First-principles data

Task: estimate the PBE result for orthorhombic MoW2O9 (#65) (+1.5% [001] uniaxial strain).
Answer: theoretical energy gap 0.3 eV